{"compound": "amorphous phase of In-Ga-Zn-O with 2:1:2 cation stoichiometry", "system": "hydroxyl's O at interstitial H (charge +1)", "method": "r2SCAN ΔSCF", "remark": "a learned potential made the glass; without the cell's charged background, about 0.2 eV higher per unit of positive charge; some sites aren't minima in HSE06; some sites include a lasting rearrangement of the glass", "O 1s core-level shift (CLS) averaged over 14 sites and referenced to the mean O binding energy in the defect-free film [eV]": 1.43, "shift in O 1s core-electron binding energy (ΔCEBE) from the O average of the film without defects, minimum of 14 sites [eV]": 0.78, "O 1s binding energy minus its mean over O atoms in the defect-free film, highest of 14 sites [eV]": 2.43, "mean O 1s binding-energy shift of the 3 sites coordinated by 2 In and 1 Zn, referenced to the mean for O in the defect-free film [eV]": 1.08, "mean O 1s binding-energy shift of the 3 sites coordinated by 1 In and 1 Zn, referenced to the mean for O in the defect-free film [eV]": 1.19}
{"compound": "Si-doped antipolar orthorhombic Pbca HfO2 with 6.25% of the cation sites occupied by Si", "system": "Hf30Si2O64 SQS supercell, one configuration, matched to the polar phase's (001) plane at +3% biaxial strain, own lowest-energy orientation", "method": "DFT-PBEsol", "remark": "not checked against measurements", "ΔE relative to the m-phase film [meV per formula unit]": 133.2}
{"compound": "amorphous Ga2O3", "system": "Ga atom (bonded to 5 O; to 4 O without the defect; 3.79 Å from the defect) at interstitial H (charge -1; as a hydroxyl; nearest metals Ga at 2.4 Å, Ga at 2.6 Å, Ga at 2.7 Å, Ga at 2.8 Å and Ga at 2.9 Å)", "method": "HSE06 on r2SCAN geometries", "remark": "such values missed their lab check; a learned potential made the glass; metals trap two of the electrons, and in HSE06 such forms are almost never as stable as charge +1; includes a lasting rearrangement of the glass", "⁷¹Ga QCC (C_Q) [MHz]": -15.0}
{"compound": "low-density non-crystalline InGaZnO4 (mass density 4.75 g/cm³)", "system": "In atom (bonded to 5 O; 2.92 Å from the defect) at interstitial H (charge -1; as a hydroxyl; nearest metals Ga at 2.6 Å, In at 2.9 Å, In at 3.0 Å, Ga at 3.8 Å and Zn at 3.8 Å)", "method": "HSE06 on r2SCAN geometries", "remark": "such values missed their lab check, which had only other elements; a learned potential made the glass; metals trap two of the electrons, and in HSE06 such forms are almost never as stable as charge +1", "¹¹⁵In C_Q [MHz]": 152}